Calculated properties

According to r2SCAN, sulfur trapped by the nitrogen vacancy in titanium nitride (space group Fm-3m) (S next to 6 Ti) (remark: not checked against measurements; the small cell strains the interstitial, raising its energy) has a binding energy of interstitial sulfur to the vacancy excluding ZPE (positive for attraction) of 7.04 eV and a binding energy E_b between the vacancy and the S interstitial (zero-point vibrations included, positive if binding is favourable) of 7.04 eV. According to HSE06, a Tc-for-Mg substitution in magnesium oxide (in its lowest form at each charge) (remark: the supercell may bias an open shell's anisotropy; not checked against measurements) has an algebraically smallest eigenvalue of P_ij, the elastic dipole tensor, in the 0 charge state (positive if the crystal expands) of 2.3 eV, a middle principal value of the elastic dipole tensor P_ij at q = 0 (positive = expands the crystal) of 2.3 eV and a largest eigenvalue of the defect force-dipole tensor at charge 0 (positive when the defect expands the lattice) of 4.2 eV.